First-principles data

AuCa₃ in Pnma, r2SCAN-relaxed structure, c < a < b
functional: r2SCAN + Boltzmann transport with a constant mean free path
remark: this method missed its lab check; a component's sign depends on the scattering that is assumed; the bands' parts of the mean Hall coefficient nearly cancel, so unequal scattering could change even its sign
295 K ordinary Hall coeff. (low field, B along a, − for electrons, + for holes): 2.22 ×10⁻¹⁰ m³/C
ordinary low-field Hall coefficient RH for B ∥ b at 295 K (negative for electrons): 2.67 ×10⁻¹⁰ m³/C
weak-field ordinary Hall constant at 295 K for a c-axis field (positive if hole-like): -0.327 ×10⁻¹⁰ m³/C
ordinary Hall effect (OHE) coefficient averaged over orientations at 295 K (weak field, negative for electrons): 1.52 ×10⁻¹⁰ m³/C

surface reaction MoBr₄* + Si* → MoBr₃* + SiBr* on the Si-terminated Mo₃Si(110) surface
functional: rev-vdW-DF2
remark: this method missed its lab check; the saddle has no imaginary mode on a rigid slab; the barrier may be too low, as DFT didn't follow the whole path
reaction barrier referenced to the separately adsorbed reactants: 0.48 eV

unsupported (1̄11) nanosheet comprising 5 cationic layers of m-Hf₀.₅Zr₀.₅O₂ (P21/c), alternating Hf and Zr planes, 3 NH₃ adsorbed per 44 Å² cell on each surface
functional: r2SCAN+rVV10
remark: not checked against measurements; sensitive to the arrangement of H
layer-resolved ECoN, cation layer 1 from the higher-E_vac surface: 6.7
layer-resolved ECoN, cation layer 2 from the higher-E_vac surface: 6.8
layer-resolved ECoN, cation layer 3 from the higher-E_vac surface: 6.7
layer-resolved ECoN, cation layer 4 from the higher-E_vac surface: 6.8
layer-resolved ECoN, cation layer 5 from the higher-E_vac surface: 6.7

bare W(110), reaction AlMe2(OiPr) → AlC4H10O* + CH3* (AlMe2(OiPr) = isopropoxodimethylaluminium) at a full inhibitor layer of acetylacetone (enol) (bound by Hacac → C5H7O2* + ½ H2; 2.7 per nm²), less one molecule per cell,, 1.48 nm² cell, gas at 10 Pa
functional: transition-state theory on rev-vdW-DF2//r2SCAN+rVV10
remark: not checked against measurements; from a constrained structure, not a true saddle; the product can fall back, so it assumes a further step that takes 1 s; with estimated vibrations
log10(r_net / s⁻¹) per site at 150 °C, competing reactions neglected: 4.1
log10(r_net / s⁻¹) per site at 250 °C, competing reactions neglected: 3.5
log10(r_net / s⁻¹) per site at 350 °C, competing reactions neglected: 3.0

RuAl in Pm-3m, O migration by the interstitial mechanism, at the highest saddle for diffusion in three dimensions, O next to 3 Al and 2 Ru
functional: DFT-r2SCAN
remark: rough, from a coarse k-mesh
relaxation volume: 11.7 Å3

In-Zn-O in the amorphous phase (In:Zn at. ratio 1:3), O atom (bonded to 1 In and 3 Zn at 1.99 to 2.11 Å), no defects, quench #2
functional: r2SCAN with semicore states
remark: such values missed their lab check; a learned potential made the glass
NQCC C_Q for ¹⁷O: 1.54 MHz

C in place of one Al atom 2.1 Å below the Al/Co-terminated CoAl(110) surface, C relaxes off the site
functional: BEEF-vdW on rescaled rev-vdW-DF2 geometries
remark: the same calculation in rev-vdW-DF2 missed its lab check on pure metals
substitution energy of C for Al (C referenced to gas-phase CH₄ minus 2 H₂, Al to solid Al): 4.30 eV
segregation energy relative to the equivalent site 4.1 Å below the surface (negative if this site is favored): -0.83 eV

cubic BAs, ruthenium-for-boron substitution (RuB)
functional: G0W0 from r2SCAN + r2SCAN relaxation energies
remark: less sure for a partly filled d or f shell; not converged with the cell's size; not checked against measurements
(+/0) thermodynamic transition level above the valence band edge: 1.03 eV
(0/−) thermodynamic transition level above the valence band edge: 1.72 eV

Ir(111), with a quarter layer of O in fcc hollows (2×2), surface Ir atom (bonded to 9 Ir, and to Br of the adsorbate; 1.2 Å below the adsorbate-free surface's top heavy atom; one of 2 alike) beside reacted Br2 (split into 2 × Br (on Ir)), coverage 0.98 per nm²
functional: r2SCAN on r2SCAN+rVV10 geometries
remark: other products may be lower
ground-state Bader charge of Ir: 0.07 e
Bader charge of Ir with the core hole (hole charge included): -0.11 e

aqueous cleavage of the In-O bond of In(OH)2(H2O)-OGa(OH)2(H2O) (a cluster model of an oxide of In, Ga, Zn or Sn, such as IGZO or ITO) by HF2⁻, extra explicit waters: 3, etchant: 1 M, path: new group binds to the metal first
functional: ωB97M-V/SMD//B3LYP-D4
remark: this method missed its lab check; the change with temperature is unreliable; the metal has fewer neighbors than in many solids, so may react far more easily than its film; the metal may hold too few waters; ωB97M-V's barriers on metals are below measured ones; forms with a further bridge, which can be much lower, were left out
Gibbs free energy barrier at 80 °C (largest rise from the reactants or any preceding minimum): 45.2 kJ mol⁻¹
base-10 logarithm of the per-bond Eyring rate in s⁻¹ at 80 °C and an etchant concentration of 1 mol L⁻¹: 6.2

Ga-Zn-O in the amorphous phase (Ga:Zn at. ratio 1:2), Ga atom (bonded to 4 O; to 5 O without the defect; 3.87 Å from the defect) at an O vacancy holding one H (charge -1; as H on metal; the missing O was bonded to 2 Ga and 1 Zn; nearest metals Ga at 1.6 Å, Ga at 1.7 Å, Zn at 2.1 Å, Zn at 2.6 Å and Zn at 3.5 Å)
functional: DFT-r2SCAN
remark: not checked against measurements; a learned potential made the glass; metals trap two of the electrons, and in HSE06 such forms are almost never as stable as charge +1; without the cell's charged background, about 0.2 eV higher per unit of positive charge; with the core hole its sign may differ
initial-state contribution to the Ga 1s binding energy shift from the average over Ga atoms in the defect-free film: 0.12 eV
initial-state ΔBE(Ga 1s) vs. the same atom without the defect: -0.03 eV

Rh(211) surface reaction H* + AlF* → HF* + Al*
functional: harmonic transition-state theory on rev-vdW-DF2
remark: this method missed its lab check on barriers
lg(kf/s⁻¹) at 200 °C, site-normalised, unit coverages: -7.4
lg(kf/s⁻¹) at 300 °C, site-normalised, unit coverages: -3.7
lg(kf/s⁻¹) at 400 °C, site-normalised, unit coverages: -1.2
300 °C reverse rate constant per site at unit coverages, log10(k/s⁻¹): 12.5

quartz (SiO₂) in P3₂21, fluorine–vacancy defect pair (FO–VO), lowest-energy structure taken separately for each charge
functional: DD-r2SCAN
remark: not checked against measurements
relaxation volume in charge state +1 with the Fermi level at the valence band maximum: -14.9 Å3
Ω_rel for q = +1 with EF at the conduction-band minimum: 5.8 Å3
biaxial strain coefficient of the formation energy ((001) plane, tensile strain positive) in charge state +1, Fermi energy at the valence-band maximum: 66 meV/%
dE_f/dε for uniaxial stress ∥ [100] (ε > 0 in tension, q = +1, EF = E_VBM, min. over orientations): 2 meV/%
max. dE_f/dε over orientations (uniaxial stress ∥ [100], tensile ε > 0, q = +1, EF = E_VBM): 62 meV/%

tin incorporated at one Si lattice site 0.5 Å beneath the Si-terminated (112) surface of WSi₂ (tetragonal)
functional: RPBE on rescaled rev-vdW-DF2 geometries
remark: the same calculation in rev-vdW-DF2 missed its lab check on pure metals
substitution energy referenced to solid α-Sn and solid Si: 0.29 eV
segregation energy relative to the equivalent site 4.4 Å below the surface (negative if this site is favored): -1.90 eV

Al₀.₆₇Sc₀.₃₃N (wurtzite), Y content 8.33% of cation sites, (0001) film biaxially strained by -3%, one Al₂₈Sc₁₆Y₄N₄₈ SQS, P reversal in 48 f.u., lowest path found, path unconstrained
functional: r2SCAN+rVV10
remark: not checked against measurements
ferroelectric switching barrier: 69.1 meV per formula unit

one N atom replacing one Si atom 1.9 Å under the Si-terminated (011) face of PtSi, shortest axis b, longest axis c, nitrogen relaxes out of the lattice site
functional: RPBE on rescaled rev-vdW-DF2 geometries
remark: the same calculation in rev-vdW-DF2 missed its lab check on pure metals; metastable, as a structure with a displaced host atom lies lower
substitution energy of N for Si (N referenced to gas-phase NH₃ minus 3/2 H₂, Si to solid Si): 3.55 eV

partially F-substituted Si(111):Cl (one Cl per top Si atom, 7.8 Cl nm⁻² exchanged for F), cell area 1.15 nm²
functional: r2SCAN+rVV10
mean atoms-in-molecules (AIM) charge by Bader partitioning for added F with Si coordination number 1: -0.86 e
⟨d(F–Si)⟩ for added F bonded to 1 Si: 1.602 Å

vapor-phase ligand metathesis of SiH₂Cl₂ with BH₃ giving SiH₃Cl and BH₂Cl
functional: transition-state theory with Eckart tunneling on CCSD(T)//ωB97X-D3(BJ)
remark: not checked against measurements
log10(k∞/cm³ molecule⁻¹ s⁻¹) at 100 °C: -21.5
log10(k∞/cm³ molecule⁻¹ s⁻¹) at 200 °C: -19.8
log10(k∞/cm³ molecule⁻¹ s⁻¹) at 300 °C: -18.7
log10(k∞/cm³ molecule⁻¹ s⁻¹) at 400 °C: -17.8

polar orthorhombic (Pca21) ZrO2 with In on 3.12% of the cation sites and Ta on 3.12% of the cation sites, stress-free, one quasi-random Zr30InTaO64 cell, uniform polarization reversal with oxygen crossing the cation planes, through Pbcm
functional: DFT-r2SCAN
remark: not checked against measurements
ferroelectric switching barrier: 142.9 meV per formula unit
energy of the polarization-reversed state with respect to the starting state, for a fixed dopant arrangement: -0.2 meV per formula unit
half of the polarisation reversal 2P_s along the c-axis: 68.3 μC/cm2

amorphous InGaZnO_x (In/Ga/Zn molar ratio 1/3/6), O atom (bonded to 1 Ga and 2 Zn; to 2 Ga and 1 Zn without the defect; 3.68 Å from the defect) at interstitial H (charge +1; as a hydroxyl; nearest metals Ga at 2.4 Å, Zn at 2.4 Å, Zn at 2.6 Å, Ga at 3.2 Å and Zn at 3.4 Å)
functional: DFT-r2SCAN
remark: not checked against measurements; a learned potential made the glass; without the cell's charged background, about 0.2 eV higher per unit of positive charge; with the core hole its sign may differ
initial-state contribution to the O 1s binding energy shift from the average over O atoms in the defect-free film: 0.03 eV
initial-state ΔBE(O 1s) vs. the same atom without the defect: 0.30 eV

isolated neutral Co–Tc atom pair, lowest electronic state found, relative to the separated-atom limit
functional: scalar-relativistic ωB97M-V
remark: not checked against measurements
pair interaction energy at an interatomic distance of 2 Å: -0.701 eV

amorphous In-Ga oxide (In:Ga = 1:1), In atom (bonded to 5 O; to 6 O without the defect; 2.29 Å from the defect) at an O vacancy (charge +2; the missing O was bonded to 1 In and 2 Ga; nearest metals Ga at 1.8 Å, In at 2.3 Å, Ga at 2.7 Å, Ga at 2.8 Å and In at 3.2 Å)
functional: HSE06 on r2SCAN geometries
remark: such values missed their lab check, which had only other elements; a learned potential made the glass; includes a lasting rearrangement of the glass
¹¹⁵In nuclear quadrupole coupling constant (C_Q): 387 MHz

GaInZnO₄ in R3m, iron-for-indium substitution (FeIn), ordered structure, neutral charge state, 5 unpaired electrons, defect concentration 1×10²⁰ cm⁻³
functional: r2SCAN + T-matrix and Boltzmann transport
remark: this method missed its lab check; leaves out scattering by the defect's spin or reorientation; the real, disordered material conducts heat much less well
mean defect scattering rate of 0.5 THz phonons: 0.0069 ns⁻¹
mean defect scattering rate of 1 THz phonons: 0.11 ns⁻¹
mean defect scattering rate of 1.5 THz phonons: 0.55 ns⁻¹
mean defect scattering rate of 2 THz phonons: 1.4 ns⁻¹
mean defect scattering rate of 3 THz phonons: 20 ns⁻¹
mean defect scattering rate of 4 THz phonons: 16 ns⁻¹

β-Si₃N₄, phosphorus–hydrogen defect pair (P_Si–Hᵢ), charge -1, spin 1/2, about C1 symmetry, nucleus: N with 2 Si at 1.74 Å and 1 P at 1.76 Å, 1.76 Å from the atom with the most spin
functional: DFT-HSE06
remark: this charge is never the stable one
p-projected spin magnetization within the atom's PAW sphere: 0.025 electrons